Simulation summary

amorphous SiO2 with 4.1 OH per nm², reaction OH* + Hhfac → hfac* + H2O (Hhfac = hexafluoroacetylacetone (enol)), 1.45 nm² cell, gas at 10 Pa by transition-state theory on ωB97M-V//r2SCAN+rVV10 (remark: r2SCAN+rVV10 missed its lab check on sticking probabilities; one patch of a glass that a learned potential made; the slab has a lower form) → log10 of the net rate per site in s⁻¹, ignoring competing reactions (150 °C) -7.9, log10 of the net rate per site in s⁻¹, ignoring competing reactions (250 °C) -7.1, log10 of the net rate per site in s⁻¹, ignoring competing reactions (350 °C) -6.5, log10 of the net rate per site in s⁻¹, ignoring competing reactions (450 °C) -6.1